Computed values

Compound, Symmetry, Case, Theory, Remark, "Site energy ΔE in a hexagonal (h) stacking environment, 0.3 Å from the centre of the planar defect towards the cation-terminated face [eV]", Relative energy of the site in a hexagonally stacked layer 2.2 Å from the fault centre towards the anion-terminated face [eV], Site energy at 2.8 Å from the fault center toward the cation face (cubic stacking) [eV], "Segregation energy E_seg (negative if favorable) in locally cubic stacking, 4.7 Å from the fault center on the anion-face side [eV]", "Segregation energy E_seg (negative if favorable) in locally cubic stacking, 12.3 Å from the fault center on the anion-face side [eV]"
cubic AlN, "F-43m, cubic", "C_Al at the (111) intrinsic stacking fault, charge state +1, relative to its bulk site on the lower-energy side of the polar fault", r²SCAN (VASP), not checked against measurements; uncertain by about 0.02 eV from the potential step across the fault, 0.153, 0.388, 0.010, 0.501, 0.512